DFT results

Q: What does PBEsol give for CsKLiSb in P21/m, #11?
A: The formation energy is -0.48 eV per atom.

Q: What does PBEsol give for PbGe8C in R3m?
A: The formation energy is 0.39 eV per atom.

Q: What does HSE06 give for NiCuAl2 in Cmme, #67?
A: The formation energy is -0.40 eV per atom.

Q: What does MACE-MPA-0 (machine-learned potential) give for Ti2Ta2W2C3 in C2/m, #12?
A: The formation energy is -0.51 eV per atom.

Q: What does PBEsol give for MgCu2TiTe4 in I-42m, #121?
A: The formation energy is -0.34 eV per atom.

Task: estimate the r²SCAN result for Zn3PdGa2Al3 in P-62m, #189.
Answer: formation energy -0.13 eV per atom

Q: What does PBEsol give for BeHg6Te7 in R3, #146?
A: The formation energy is -0.18 eV per atom.

Q: What does PBEsol give for Pb3Sn2S3Te2 in R3m, #160?
A: The formation energy is -0.43 eV per atom.